Simulation summary

Mo2ReS8Ti [P3m1] ((0001) biaxial strain, ε∥ = +3%, ε⊥ = 0) was studied in PBE+D3(BJ) (remark: doubtful), where its mean density of states in a window of roughly ±0.4 eV centred on EF equals 0.292 states/eV per atom and its spin polarisation of the electronic states near the Fermi level equals 5.67 %. WAl4 [Cm] was studied in rSCAN, where its mean density of states in a window of roughly ±0.4 eV centred on EF equals 0.257 states/eV per atom. Within r²SCAN, Zr2CN [P3m1] is found to have a mean density of states in a window of roughly ±0.4 eV centred on EF of 0.231 states/eV per atom. Cr3O8Si [Pmmm] was studied in MS2, where its mean density of states in a window of roughly ±0.4 eV centred on EF equals 0.227 states/eV per atom, its spin polarisation of the electronic states near the Fermi level equals 99.42 % and its max. atomic spin moment ms equals 2.223 μ_B. Within GGA-PBE, Ga3Ni3P4Cl4 [Imm2] is found to have a mean density of states in a window of roughly ±0.4 eV centred on EF of 0.319 states/eV per atom. N2NbTa [P-6] was studied in GGA-PBEsol (remark: doubtful), where its mean density of states in a window of roughly ±0.4 eV centred on EF equals 0.130 states/eV per atom. NbS8W3 [P-6m2] (at a pressure of 1.5 GPa) was studied in optB88-vdW (remark: doubtful), where its mean density of states in a window of roughly ±0.4 eV centred on EF equals 0.188 states/eV per atom. Within DFT-LDA, C4NbTa3 [Pmmm] is found to have a mean density of states in a window of roughly ±0.4 eV centred on EF of 0.321 states/eV per atom. Within GGA-PBEsol, Au4Y3 [R-3] (with the lattice vectors of Y3Pd4) is found to have a mean density of states in a window of roughly ±0.4 eV centred on EF of 0.581 states/eV per atom. Within r²SCAN, In3Na5O4 [Pmm2] (-0.5% [010] uniaxial strain) (remark: doubtful) is found to have a mean density of states in a window of roughly ±0.4 eV centred on EF of 0.114 states/eV per atom. Si8Ti5V3 [Cmmm] (+2% [001] uniaxial strain) was studied in r²SCAN, where its mean density of states in a window of roughly ±0.4 eV centred on EF equals 0.644 states/eV per atom. HfMo2N3 [Cm] was studied in PW91, where its mean density of states in a window of roughly ±0.4 eV centred on EF equals 0.293 states/eV per atom. HfSe8Zr3 [Pmmm] was studied in PW91 (remark: doubtful), where its mean density of states in a window of roughly ±0.4 eV centred on EF equals 0.395 states/eV per atom. Ga2Ge3Te6 [R3m] (+1% (0001) biaxial strain) was studied in rev-vdW-DF2, where its mean density of states in a window of roughly ±0.4 eV centred on EF equals 0.330 states/eV per atom, its ΔE vs. the undeformed cell equals 1.251 meV per atom and its mean in-plane stress σ∥ (positive = tensile) equals 0.789 GPa. Within GGA-PBE, AlCTaTi [P-6m2] is found to have a mean density of states in a window of roughly ±0.4 eV centred on EF of 0.352 states/eV per atom and an energy relative to the P-3m1 ordering with 0% unlike pairs of 4.419 meV per atom. CrNbN2 [P-6m2] (spins alternating (0001) planes) was studied in GGA-PBE, where its mean density of states in a window of roughly ±0.4 eV centred on EF equals 0.641 states/eV per atom and its max. atomic spin moment ms equals 0.000 μ_B. Within TPSS, Se4TaW [C2/m] (+3% (100) biaxial strain) (remark: doubtful) is found to have a mean density of states in a window of roughly ±0.4 eV centred on EF of 0.445 states/eV per atom. TaNbC2 [P-6] (+2.4% biaxial strain in the (0001) plane) was studied in GGA-PBE, where its mean density of states in a window of roughly ±0.4 eV centred on EF equals 0.518 states/eV per atom. Within GGA-PBE, La3Sn4 [Cmcm] (-0.75% [010] uniaxial strain) is found to have a mean density of states in a window of roughly ±0.4 eV centred on EF of 0.528 states/eV per atom, a ΔE vs. the undeformed cell of 0.465 meV per atom and a uniaxial tensile stress (negative in compression) of -0.601 GPa. C4Ta5Ti3 [P3m1] ((0001) biaxial strain, ε∥ = -3%, ε⊥ = 0) was studied in r²SCAN, where its mean density of states in a window of roughly ±0.4 eV centred on EF equals 0.551 states/eV per atom, its ΔE vs. the undeformed cell equals 45.12 meV per atom and its mean in-plane stress σ∥ (positive = tensile) equals -19.12 GPa. Within GGA-PBEsol, O8Ti2VW [Cmm2] is found to have a mean density of states in a window of roughly ±0.4 eV centred on EF of 0.457 states/eV per atom, a spin polarisation of the electronic states near the Fermi level of 44.09 % and a max. atomic spin moment ms of 1.535 μ_B. As3B2Sb [Cmc21] (at a pressure of 16 GPa) was studied in DFT-LDA, where its mean density of states in a window of roughly ±0.4 eV centred on EF equals 0.174 states/eV per atom. Within PW91, Al10NbW [P312] (+2% (0001) biaxial strain) (remark: doubtful) is found to have a mean density of states in a window of roughly ±0.4 eV centred on EF of 0.303 states/eV per atom. Within GGA-PBEsol, AgCoNi [P3m1] (-0.75% [0001] uniaxial strain) (remark: doubtful) is found to have a mean density of states in a window of roughly ±0.4 eV centred on EF of 1.081 states/eV per atom, a max. atomic spin moment ms of 1.819 μ_B, a ΔE vs. the undeformed cell of 0.605 meV per atom and a uniaxial tensile stress (negative in compression) of -1.783 GPa.